First-principles data

Compound  Symmetry  System  Theory  Remark  Result  lab value
Ti3InN4  Pm-3m  C substituting for N (next to 6 Ti), 1 in 16  PBEsol  -  density of states within about 0.4 eV of the Fermi level 0.428 states/eV per atom  -
fcc gold(110) slab  -  film thickness 5.7 Å  r2SCAN  -  computed band gap 0.0 eV  bulk Au (Fm-3m): band gap 0 eV (a metal, no gap)
Ba2LaSbO6(010) slab  C2/m, #12  film thickness 9.1 Å  PBE+D3(BJ)  -  electron affinity 2.6 eV  -
Ti2CrSi6  C222  (001) surface, 12.9 Å film  PBE  doubtful  density of states within about 0.2 eV of the Fermi level 0.674 states/eV per atom  -
TiTaSi4  F222, #22  substitutional Ga impurity at the Si site (GaSi) (10-fold site), 1/24 substitution  optB88-vdW  doubtful: it includes the strain energy of another functional's geometry  substitution energy 0.1 eV  -
Ti4CN  I-4m2, #119  substitutional B impurity at the N site (BN), 1/5 substitution  PBEsol  -  substitution energy 4.0 eV  -
B1 burnt lime(110) slab  -  film thickness 6.8 Å  PBE+D3(BJ)  doubtful: it includes the strain energy of another functional's geometry  surface energy 1.8 J/m²  CaO (Fm-3m): mean surface energy 1.31 J/m² (298 K, surface enthalpy)
TiSiC2  P6_3mc, #186  -  SevenNet-0 (machine-learned potential)  -  elastic constant C44 62.62 GPa  -
K2TeO3  P-3  -  HSE06@PBE  -  computed band gap 4.7 eV  -
NaLaOSe  R3m  (11-20) surface, 12.0 Å film  PBE  -  electron affinity 2.3 eV  -
TaW2SnSe3S5  P3m1  neutral Se vacancy (next to 3 W), 48-atom cell, from the pure elements  PBE+D3(BJ)  -  formation energy 3.3 eV  -
BiCuSeO(100) slab  P4/nmm, #129  film thickness 5.9 Å  PBE  -  mean distance to the nearest neighbour 2.315 Å; distance between the film's outermost nuclei 4.518 Å; shortest distance between two atoms 2.185 Å  -
Ti2SnGeO8  Immm, #71  -  PBEsol  -  lattice constant a 5.968 Å; lattice constant b 6.504 Å; lattice constant c 6.542 Å; density 5.429 g/cm³; mean distance to the nearest neighbour 1.927 Å; shortest distance between two atoms 1.884 Å  -
Si3C  P-4m2  neutral Si vacancy (next to 4 Si), 32-atom cell  PBEsol  -  density of states within about 0.4 eV of the Fermi level 0.099 states/eV per atom  -
hafnium(IV) silicate(010) slab  Cmmm, #65  film thickness 13.0 Å  HSE06@PBE  -  ionization potential 8.5 eV  -
Si4Ge3Sn  P3m1  P substituting for Sn, 1 in 4  PBEsol  -  substitution energy -0.1 eV  -
vacancy-ordered double perovskite rubidium hexabromostannate(IV)  Fm-3m, #225  neutral native Br interstitial (Br_i), 36 atoms per supercell  PBE  doubtful: the cell's symmetry or starting geometry may have kept it from a lower structure  largest shift of a host atom 0.085 Å  -
InGa3Al2N6  P3m1  -  PBE  -  lattice constant a 3.243 Å; lattice constant c 15.90 Å  -
ordered Al0.6Ga0.4N  R-3m, #166  -  PBEsol  -  lattice constant a 2.911 Å; lattice constant c 35.70 Å  -
In5PAs2Sb2(11-20) slab  R3m, #160  film thickness 4.5 Å  PBE  -  surface energy 0.3 J/m²  -
LiAg2  P2/m, #10  neutral vacancy on the Li sublattice (VLi), 24-atom simulation cell, Li-rich chemical potentials  r2SCAN  doubtful: it includes the strain energy of another functional's geometry  formation energy 0.9 eV  -
HfZrSi2O8  I-4m2, #119  -  LDA  -  lattice constant a 6.542 Å; lattice constant c 5.929 Å  -
2H-carborundum  P6_3mc, #186  -  HSE06@PBE  -  computed band gap 3.2 eV  band gap 3.33 eV (2H, indirect)
rock-salt AgCl  Fm-3m  (001) surface, 8.4 Å film  MACE-MPA-0 (machine-learned potential)  -  surface energy 0.2 J/m²  -
Ti3Sn(111) slab  Pm-3m, #221  film thickness 9.6 Å  PBE  -  mean distance to the nearest neighbour 2.812 Å; distance between the film's outermost nuclei 7.795 Å; shortest distance between two atoms 2.776 Å  -
HfZr2TiSi4  Pm, #6  neutral vacancy on the Hf sublattice (VHf), relative to the pure elements, supercell of 32 atoms  PBE  doubtful: it includes the strain energy of another functional's geometry  formation energy 3.6 eV  -
H2P2ZrO6  P-3m1, #164  nanosheet, N = 2 layers  HSE06@PBE  -  electron affinity 1.5 eV  -
layered hexagonal aluminium nitride(10-10) slab  -  film thickness 14.3 Å  PET-OMat-S+D3(BJ) (machine-learned potential)  -  surface energy 2.3 J/m²  -
rock-salt magnesium selenide(001) slab  -  film thickness 10.9 Å  r2SCAN  -  mean distance to the nearest neighbour 2.670 Å; distance between the film's outermost nuclei 8.400 Å; shortest distance between two atoms 2.614 Å  -
scheelite-type barium tungsten oxide(001) slab  I4_1/a, #88  film thickness 6.5 Å  MACE-MPA-0 (machine-learned potential)  -  surface energy 0.4 J/m²  -
alpha-KHF2  I4/mcm  (100) surface, 11.2 Å film  PBEsol  -  computed band gap 6.9 eV  -
Sc2AlN3(10-10) slab  P-3m1, #164  film thickness 13.4 Å  PBE  -  electron affinity 3.0 eV  -